Computed values

AlNa2Te4Tl (I-42m, tetragonal)
functional: derived from perturbation theory for the dielectric response (r2SCAN)
largest principal refractive index: 3.44
mean Born charge of Tl: 3.32 e

BiPbPd (P213, cubic)
functional: r2SCAN+rVV10
density: 11.33 g/cm³
energy above competing phases: 74 meV/atom
cohesive energy: 3.51 eV/atom
states at Fermi level: 0.56 per eV per atom

indium(I) bromide (Cmcm, orthorhombic)
functional: a calculation of effective masses (r2SCAN on HSE06+D3's structure, without spin-orbit coupling)
hole mass in the lightest direction: 0.15 mₑ
hole mass in the heaviest direction: 0.93 mₑ
density-of-states mass of the holes: 0.54 mₑ
holes' distance to the next band at their edge: 1.58 eV
holes' least distance to the next band, among the states near their edge: 1.37 eV

HK2NbO4 (Cm, monoclinic)
functional: r2SCAN
theoretical least direct gap: 2.92 eV

TmAgGe2S4 (Cm)
functional: r2SCAN+rVV10
energy of formation: -0.9 eV per atom

Ag2YbZr3 (P4/mmm, tetragonal)
functional: anisotropic Eliashberg theory in PBEsol
superconducting temperature by anisotropic Eliashberg theory: 2.8 K

PbI2 (P4/nmm)
functional: HSE06
theoretical band gap: 2.3 eV
lab value: PbI2 (P-3m1): band gap 2.55 eV

Li3Be2I7 (Cmce)
functional: HSE06
theoretical least direct gap: 4.45 eV
theoretical band gap with spin-orbit coupling: 4.09 eV

GeMn3S4 (I4/mmm, tetragonal), element: Mn
functional: PBEsol+U+V
mean U by linear response: 5.87 eV
mean V to the ligands by linear response: 0.33 eV
d share of the valence-band top by PBEsol+U+V: 14 %

Ba4Hg3 (I-43d, cubic)
functional: PBE
volume: 42 Å³ per atom

KCuTiTe3 (Cmcm)
functional: r2SCAN+rVV10
largest atomic moment: 0.21 μB
magnetisation: 0.00 T
size of the spin polarisation at Fermi level: 0.0 %
lead of parallel spins over the best other order: -4 meV per magnetic atom

Au3Rb2Zn3 (P3m1, trigonal)
functional: r2SCAN+rVV10
highest plasma frequency of any direction: 5.76 eV
difference between the highest and the lowest plasma frequency: 4.07 eV